Simulation summary

## Cl/Cu(110) with 8.4 Cl atoms nm⁻² adsorbed on the originally clean surface, cell area 0.72 nm²
r²SCAN+rVV10 results
mean net atomic charge (Bader) before modification, surface Cu that gains 1 added Cl neighbours: -0.01 e
⟨q_Bader⟩ after modification, surface Cu coordinated by 1 added Cl: 0.23 e
initial mean bond distance to back-bonded Cu neighbors, intact bonds, for surface Cu that takes up 1 added Cl: 2.490 angstrom
average length of the unbroken Cu–Cu back bonds after surface modification, for surface Cu atoms with 1 added Cl attached: 2.513 angstrom

## EtSH adsorbed on a free monolayer of h-BN, molecular adsorption, coverage 0.74 nm⁻²
RPBE-D3//r²SCAN+rVV10 results
remark: not checked against measurements
ΔE_ads (negative means binding): -0.32 eV

## wurtzite aluminum nitride, B_Al-C_N, lowest-energy configuration for each charge state
HSE06 results
remark: not checked against measurements
hydrostatic strain-induced shift in formation energy for charge state q = 0 at ΔV/V = -1.5%: -132 meV
hydrostatic strain-induced shift in formation energy for charge state q = 0 at ΔV/V = +1.5%: 126 meV
E_form(ε_biax = +2%) − E_form(ε_biax = 0), (001) plane, q = 0: 156 meV
ΔE_form (-1% strain, uniaxial stress ∥ [100], q = 0, most stable orientation): -42 meV
ΔE_form (+1% strain, uniaxial stress ∥ [100], q = 0, most stable orientation): 23 meV

## the third transition state in the aqueous cleavage of the Si-O bond of Si(OSiH3)(OH)2-OSiH3 (a cluster model of SiO2) by HF, 6 further explicit waters, etchant at 1 mol/L, associative path; at this point: Si-O breaks
B3LYP-D4/C-PCM results
Si–O_LG distance (LG: leaving group): 2.221 angstrom
unsigned wavenumber of the imaginary mode: 123 cm^-1

## gas-phase reaction Al(OH) → Al + OH
a collision-limit estimate on ωB97M(2)//PBE0-D3(BJ) results
remark: not checked against measurements
upper-bound log10 k(p→∞) at 200 °C, with k in s⁻¹: -44.7
upper-bound log10 k(p→∞) at 300 °C, with k in s⁻¹: -34.1
upper-bound log10 k(p→∞) at 400 °C, with k in s⁻¹: -26.6

## aqueous cleavage of the Si-Cl bond of Si(OSiH3)2(OH)-Cl (a cluster model of SiO2 with leftover Cl) by HF, explicit solvation by 3 further H2O, 1 mol dm⁻³ etchant, by an associative mechanism
ωB97M-V/SMD//B3LYP-D4 results
remark: this method missed its lab check
free energy of the pre-reaction complex with respect to the isolated reactants at 25 °C: 23.0 kJ/mol
Gibbs energy change at 25 °C on going from the separated reactants to transition state 1 (Si-F formation accompanied by 2 H transfers): 45.1 kJ/mol
Gibbs free energy of the intermediate (adduct) relative to the separated reactants at 25 °C: 24.7 kJ/mol
relative Gibbs energy of the post-reaction complex (25 °C, separated reactants as zero): -22.4 kJ/mol

## the reaction Co(acac)3(g) + 1/2 H2(g) + 2 SiH4(g) → CoSi2(s) + 2 CH2CO(g) + 5 C2H4(g) + CO(g) + 3 H2O(g), acac: acetylacetonate
RPBE//rev-vdW-DF2 results
remark: this method missed its lab check, putting depositions too far uphill
ΔE_el for the reaction: 2.35 eV
thermodynamic driving force as ΔG of reaction at 200 °C, each gas at 1 bar: -3.67 eV
thermodynamic driving force as ΔG of reaction at 300 °C, each gas at 1 bar: -4.91 eV
thermodynamic driving force as ΔG of reaction at 400 °C, each gas at 1 bar: -6.13 eV

## clean GaAs(001)-c(4×4)α surface, reaction AsH3(g) → AsH2* + H* (dissociative adsorption; AsH2 goes to the Ga atom and H to the As atom) at the two atoms of one dimer (bare Ga and bare As), central member of a block of dimers, supercell area 1.28 nm²
RPBE//r²SCAN+rVV10 results
remark: not checked against measurements
adsorption energy prior to reaction, negative for binding: -0.12 eV
reaction energy ΔE, separated reactants → product: -0.16 eV

## Al(CH3)ClF(a) → Al(CH3)Cl(a) + F(a) on the Al-terminated (110) face of Al3Ti
optB88-vdW//rev-vdW-DF2 results
remark: the same calculation in rev-vdW-DF2 missed its lab check
E_TS − E_IS, with the adsorbed reactant as initial state: 0.57 eV
transition-state energy relative to the gas-phase reactant: -1.24 eV

## Pt2Al3 (space group P-3m1, no. 164), Al_i center
PBEsol + transition-state theory with r²SCAN vibrations results
remark: the same calculation in r2SCAN missed its lab check on diffusion in compounds
base-10 logarithm of the c-axis defect diffusivity in cm²/s at 300 °C: -7.5

## interstitial H in a stack of amorphous HfO2 and amorphous SiO2 between TiN(001) electrodes with 1.7 more O per nm², 10.9 Å from the electrode's outer plane at interface 1 (with the amorphous HfO2) and 1.4 Å from the boundary between the oxides, in the amorphous HfO2, 8.6×10¹³ per cm²
HSE06 results
remark: one site in one model; the charge is unsure
formal charge state of the defect at the electrode's E_F: -1 e

## e + CF2=CH → H + CF2C+ + 2e (dissociative ionization, gas phase), parent molecule: 2,2-difluorovinyl radical
B2GP-PLYP-D3(BJ)//ωB97X-D3(BJ) results
remark: not checked against measurements
thermochemical threshold at 0 K: 15.14 eV